Computed values

1. Ca3O4Y (space group Pm-3m): r2SCAN mass per unit volume 4.15 g/cm^3, energy above the convex hull of competing phases 77 meV per atom, cohesive energy Ec 5.86 eV/atom, electronic DOS g(EF) 0.18 per eV per atom
2. Cu3NiO6 (space group Cmmm): r2SCAN mass per unit volume 5.90 g/cm^3, energy above the convex hull of competing phases 107 meV per atom, cohesive energy Ec 3.97 eV/atom, electronic DOS g(EF) 0.19 per eV per atom
3. PbCu8Si3Se12 (space group P1): r2SCANh mass per unit volume 5.61 g/cm^3, energy above the convex hull of competing phases 50 meV per atom
4. AuO6Y3 (space group Cmmm): PBEsol mass per unit volume 6.58 g/cm^3, energy above the convex hull of competing phases 21 meV per atom
5. Li2Sn2Te3 (space group P-3m1): r2SCAN mass per unit volume 5.19 g/cm^3, energy above the convex hull of competing phases 72 meV per atom, cohesive energy Ec 2.95 eV/atom
6. ZnScGaTiO6 (space group P2/m): r2SCAN mass per unit volume 4.71 g/cm^3, cohesive energy Ec 5.81 eV/atom
7. Sc12Co2IrSnSi2 (space group Immm): r2SCAN mass per unit volume 4.67 g/cm^3, energy above the convex hull of competing phases -7 meV per atom, cohesive energy Ec 4.89 eV/atom
8. Al6GeTi3 (space group Cmmm): PBEsol mass per unit volume 4.01 g/cm^3, energy above the convex hull of competing phases 90 meV per atom, electronic DOS g(EF) 0.55 per eV per atom
9. sodium tellurite (space group P-3), no spin: r2SCAN mass per unit volume 4.05 g/cm^3, cohesive energy Ec 3.74 eV/atom
10. Hf3P6Sc2 (space group C2/m): r2SCAN mass per unit volume 6.18 g/cm^3, energy above the convex hull of competing phases 83 meV per atom, cohesive energy Ec 5.69 eV/atom, electronic DOS g(EF) 0.15 per eV per atom
11. C27Ca27HgSe8 (space group P-6m2): B3LYP mass per unit volume 3.01 g/cm^3, energy above the convex hull of competing phases 104 meV per atom
12. CaLu2S5SeZr (space group P1): r2SCAN+rVV10 mass per unit volume 4.99 g/cm^3, energy above the convex hull of competing phases 59 meV per atom, cohesive energy Ec 5.67 eV/atom